First-principles data

orthorhombic Pt₃InSn₅ (Imm2) (temperature: 1200) was studied in PET-MAD, by classical dynamics at 300 K, where its linear expansion coefficient α at room temperature from uMLIP molecular dynamics equals 13.0 ppm/K.

hexagonal NaScMg₂Hf₂ (P6̄m2) was studied in r2SCAN+rVV10 (remark: the magnetic order is undecided), where its largest site-resolved magnetic moment equals 0.06 μB, its saturation magnetisation μ_0M_s equals 0.03 T, its magnitude of the spin polarization at the Fermi level equals 2 % and its FM stabilisation energy against the most favourable competing order equals 0.2 meV per magnetic atom.

Within r2SCAN+rVV10, rhombohedral Li₅Ni₈Cu₃Bi₈ (R3̄m) is found to have a net magnetic moment μ of 0.00 μB/atom.

orthorhombic AgHgCd₂InTeS₄ (C222₁) was studied in r2SCAN+rVV10, where its net magnetic moment μ equals 0.00 μB/atom.